Computed values

[r2SCAN+rVV10] Cl2 adsorbed on bare bixbyite In2O3(111), coverage 0.56 per nm², intact (remark: at best metastable, as a reacted form is lower in r2SCAN+rVV10): shortest bond from adsorbate Cl to surface In = 2.72 Å, largest change in Cl-Cl bond length on adsorption = 0.071 Å